DFT results

Formula & System & Method & Remark & Result \\
\hline
β-Ga2O3 (C2/m) with As on 4.17% of the Ga sites (1.6×10²¹ cm⁻³) & periodic array of neutral dopants, site beside 6 O, at the undoped r2SCAN lattice, site symmetry m, no spin-orbit coupling & LAK on r2SCAN geometries & not checked against measurements; another form is close in energy, and other methods may prefer it & shift of the valence band edge on doping (aligned at the host's cores) -0.037 eV; spectral weight kept by the valence band edge 94 %; share of the valence band edge on As 0.1 % \\
Ta-substituted anatase TiO₂ (I41/amd) ([Ta] = 1.8×10²¹ cm⁻³, 6.25% of Ti sites) & periodic array of neutral dopants, at the undoped r2SCAN lattice, no spin-orbit coupling & HSE06 on r2SCAN geometries & not checked against measurements & shift of the valence band edge on doping (aligned at the host's cores) -0.134 eV; spectral weight kept by the valence band edge 99 %; share of the valence band edge on Ta 0.2 %; shift of the conduction band edge on doping (aligned at the host's cores) -0.141 eV; spectral weight kept by the conduction band edge 99 %; share of the conduction band edge on Ta 3.9 % \\
4H-SiC (P63mc) with a substitutional S concentration of 1.3×10²¹/cm³ (2.78% of C lattice sites) & periodic array of neutral dopants, site beside 4 Si (hexagonal), at the undoped r2SCAN lattice, site symmetry m, no spin-orbit coupling & r²SCAN & not checked against measurements; another form is close in energy, and other methods may prefer it & shift of the valence band edge on doping (aligned at the host's cores) -0.063 eV; spectral weight kept by the valence band edge 97 %; share of the valence band edge on S 3.0 % \\
GaAs (F-43m) at a substitutional Cl doping level of 6.9×10²⁰ cm⁻³ (As-site dopant fraction x = 3.12%) & periodic array of neutral dopants, at the undoped r2SCAN lattice, site symmetry mm2, no spin-orbit coupling & HSE06 on r2SCAN geometries & not checked against measurements & shift of the valence band edge on doping (aligned at the host's cores) -0.058 eV; spectral weight kept by the valence band edge 88 %; share of the valence band edge on Cl 0.9 %; shift of the conduction band edge on doping (aligned at the host's cores) 0.058 eV; spectral weight kept by the conduction band edge 79 %; share of the conduction band edge on Cl 0.1 % \\
AlN (P63mc) with Ge on 1.39% of the Al sites (6.7×10²⁰ cm⁻³) & periodic array of neutral dopants, at the undoped r2SCAN lattice, no spin-orbit coupling & TASK on r2SCAN geometries & not checked against measurements & shift of the valence band edge on doping (aligned at the host's cores) -0.004 eV; spectral weight kept by the valence band edge 98 %; share of the valence band edge on Ge 0.3 %; spin splitting of the valence band edge (minority minus majority) 0.022 eV \\
Mn-doped InGaZnO₄ (R3m, 11.1% of In sites substituted, 1.4×10²¹ cm⁻³) & crystal with Ga and Zn in separate layers, periodic array of neutral dopants, at the undoped r2SCAN lattice, no spin-orbit coupling & r²SCAN & not checked against measurements & shift of the valence band edge on doping (aligned at the host's cores) -0.001 eV; spectral weight kept by the valence band edge 97 %; share of the valence band edge on Mn 0.3 %; spin splitting of the valence band edge (minority minus majority) -0.002 eV; shift of the conduction band edge on doping (aligned at the host's cores) 0.088 eV; spectral weight kept by the conduction band edge 98 % \\
Ge_Zn-doped MgZnO₂ (Pmc21) at 12.5% site fraction, 2.6×10²¹ Ge/cm³ & ordered alloy, periodic array of neutral dopants, at the undoped r2SCAN lattice, site symmetry m, no spin-orbit coupling & HSE06 on r2SCAN geometries & not checked against measurements; the host is distorted throughout the cell; another form is close in energy, and other methods may prefer it & shift of the valence band edge on doping (aligned at the host's cores) -0.056 eV; spectral weight kept by the valence band edge 70 %; share of the valence band edge on Ge 0.1 % \\
crystalline BAs (F-43m) containing 3.12 Ge_As impurities per hundred As sites (1.1×10²¹ cm⁻³) & periodic array of neutral dopants, at the undoped r2SCAN lattice, no spin-orbit coupling & HSE06 on r2SCAN geometries & not checked against measurements & shift of the valence band edge on doping (aligned at the host's cores) 0.176 eV; spectral weight kept by the valence band edge 97 %; share of the valence band edge on Ge 4.0 %; shift of the conduction band edge on doping (aligned at the host's cores) 0.075 eV; spectral weight kept by the conduction band edge 99 %; share of the conduction band edge on Ge 1.1 % \\
2H-MoSe₂ (P63/mmc) substitutionally doped with oxygen to 6.7×10²⁰ cm⁻³ (2.08% of the selenium sites) & bulk layered crystal, periodic array of neutral dopants, at the undoped r2SCAN+rVV10 lattice, no spin-orbit coupling & LAK on r2SCAN+rVV10 geometries & not checked against measurements & shift of the valence band edge on doping (aligned at the host's cores) 0.037 eV; spectral weight kept by the valence band edge 96 %; share of the valence band edge on O 1.3 %; shift of the conduction band edge on doping (aligned at the host's cores) 0.029 eV; spectral weight kept by the conduction band edge 90 %; share of the conduction band edge on O 0.2 % \\
CdTe (F-43m) at a substitutional N doping level of 9.0×10²⁰ cm⁻³ (Te-site dopant fraction x = 6.25%) & periodic array of neutral dopants, at the undoped r2SCAN+rVV10 lattice, no spin-orbit coupling & HSE06 on r2SCAN geometries & not checked against measurements & shift of the valence band edge on doping (aligned at the host's cores) 0.022 eV; spectral weight kept by the valence band edge 92 %; share of the valence band edge on N 3.5 %; shift of the conduction band edge on doping (aligned at the host's cores) -0.334 eV; spectral weight kept by the conduction band edge 88 %; share of the conduction band edge on N 4.2 % \\
GaN (P63mc) with Hf on 1.39% of the Ga sites (6.1×10²⁰ cm⁻³) & periodic array of neutral dopants, at the undoped r2SCAN lattice, no spin-orbit coupling & r²SCAN & not checked against measurements & shift of the valence band edge on doping (aligned at the host's cores) -0.047 eV; spectral weight kept by the valence band edge 97 %; share of the valence band edge on Hf 0.2 %; shift of the conduction band edge on doping (aligned at the host's cores) -0.012 eV; spectral weight kept by the conduction band edge 99 %; share of the conduction band edge on Hf 0.4 % \\
Ti-doped Ge (Fd-3m, 6.8×10²⁰ cm⁻³, 1.56 at.% substitutional Ti) & periodic array of neutral dopants, at the undoped r2SCAN lattice, no spin-orbit coupling, conduction band edge taken at L & HSE06 on r2SCAN geometries & not checked against measurements & shift of the valence band edge on doping (aligned at the host's cores) -0.157 eV; spectral weight kept by the valence band edge 87 %; share of the valence band edge on Ti 7.9 %; shift of the conduction band edge on doping (aligned at the host's cores) 0.060 eV; spectral weight kept by the conduction band edge 87 %; share of the conduction band edge on Ti 0.4 % \\